Simulation summary

Pt4Ni5 intermetallic (space group I4/mmm, no. 139) by PBEsol (remark: without LO-TO splitting) => top zone-centre optical mode 257 cm^-1
CdZn3Se2Te2 (space group Cm, no. 8) by MACE-MPA-0 (machine-learned potential) (remark: without LO-TO splitting) => top zone-centre optical mode 188 cm^-1
In2Ga2N3As (space group P3m1) by SevenNet-0 (machine-learned potential) (remark: without LO-TO splitting) => top zone-centre optical mode 549 cm^-1
Sc2HfPd3Ge3 (scandium hafnium palladium germanide) (space group Amm2, no. 38) by PET-OMat-S (machine-learned potential) (remark: without LO-TO splitting) => top zone-centre optical mode 237 cm^-1
LaYAgAl intermetallic (space group F-43m, no. 216) by PET-OMAD-S (machine-learned potential) (remark: without LO-TO splitting) => top zone-centre optical mode 209 cm^-1
Sc5RhPd4 intermetallic (space group P4/mmm, no. 123) by PBEsol (remark: without LO-TO splitting) => top zone-centre optical mode 277 cm^-1
CoCu2 intermetallic (space group Fm-3m, no. 225) by EAM (force field) (remark: without LO-TO splitting) => top zone-centre optical mode 253 cm^-1
Zr4AlC2Sb (space group P-6m2, no. 187) by PET-MAD-S 1.6 (machine-learned potential) (remark: without LO-TO splitting) => top zone-centre optical mode 562 cm^-1
Ta5W4Al intermetallic (space group P4/mmm, no. 123) by PET-OMat-S (machine-learned potential) (remark: without LO-TO splitting) => top zone-centre optical mode 306 cm^-1
Hg2Zn2S3Te (space group P3m1, no. 156) by Stillinger-Weber (force field) (remark: without LO-TO splitting) => top zone-centre optical mode 444 cm^-1
Pt7Ag2 intermetallic (space group P-31m, no. 162) by EAM (force field) (remark: without LO-TO splitting) => top zone-centre optical mode 191 cm^-1
BaNiSn intermetallic (space group P213, no. 198) by PBEsol (remark: without LO-TO splitting) => top zone-centre optical mode 240 cm^-1
Au2SnSb (gold tin antimonide) (space group R-3m, no. 166) by PET-OMAD-S (machine-learned potential) (remark: without LO-TO splitting) => top zone-centre optical mode 119 cm^-1
RuWO5 (space group Amm2) by PBEsol (remark: without LO-TO splitting) => top zone-centre optical mode 902 cm^-1
NaAsS2 (space group C2/c) by PBEsol (remark: without LO-TO splitting) => top zone-centre optical mode 353 cm^-1
Y2Fe3Al intermetallic (space group P63/mmc, no. 194) by PBEsol (remark: without LO-TO splitting) => top zone-centre optical mode 304 cm^-1
Mg2SeI2 (space group R-3m, no. 166) by MACE-MPA-0+D3(BJ) (machine-learned potential) (remark: without LO-TO splitting) => top zone-centre optical mode 325 cm^-1
NbCoAl intermetallic (space group Pnma, no. 62) by PBEsol (remark: without LO-TO splitting) => top zone-centre optical mode 359 cm^-1
AuCuSn2 (space group P-3m1) by PBEsol (remark: without LO-TO splitting) => top zone-centre optical mode 240 cm^-1
MgSc2Ge2 (magnesium scandium germanide) (space group P4/mbm, no. 127) by PET-OMat-S (machine-learned potential) (remark: without LO-TO splitting) => top zone-centre optical mode 287 cm^-1
MoMnGaC (molybdenum manganese gallium carbide) (space group P-3m1, no. 164) by PBEsol (remark: without LO-TO splitting) => top zone-centre optical mode 684 cm^-1
Pt6Cu5Al (space group Cmmm) by MACE-MPA-0 (machine-learned potential) (remark: without LO-TO splitting) => top zone-centre optical mode 273 cm^-1
Sc3RhAl3Sn2 intermetallic (space group P-62m, no. 189) by PBEsol (remark: without LO-TO splitting) => top zone-centre optical mode 367 cm^-1
Ca4Al2N (space group I41/amd) by PBEsol (remark: without LO-TO splitting) => top zone-centre optical mode 412 cm^-1
Ga6PAs5 (space group C2, no. 5) by PET-OMat-S (machine-learned potential) (remark: without LO-TO splitting) => top zone-centre optical mode 329 cm^-1
BaSrPtSi (barium strontium platinum silicide) (space group R3m, no. 160) by PET-MAD-S 1.6 (machine-learned potential) (remark: without LO-TO splitting) => top zone-centre optical mode 273 cm^-1
Ca4Zn2Al intermetallic (space group R-3m, no. 166) by PBEsol (remark: without LO-TO splitting) => top zone-centre optical mode 227 cm^-1
V8Mo intermetallic (space group I4/mmm, no. 139) by PET-MAD-S 1.6 (machine-learned potential) (remark: without LO-TO splitting) => top zone-centre optical mode 263 cm^-1
Mn4CuAl5 intermetallic (space group P4/mmm, no. 123) by PBEsol (remark: without LO-TO splitting) => top zone-centre optical mode 351 cm^-1
YTi6Sn4 intermetallic (space group R-3m, no. 166) by PET-OMat-S (machine-learned potential) (remark: without LO-TO splitting) => top zone-centre optical mode 244 cm^-1
Sc4TiIr5 intermetallic (space group P4/mmm, no. 123) by PBEsol (remark: without LO-TO splitting) => top zone-centre optical mode 338 cm^-1
Hf4AlP (hafnium aluminum phosphide) (space group I422, no. 97) by PBEsol (remark: without LO-TO splitting) => top zone-centre optical mode 362 cm^-1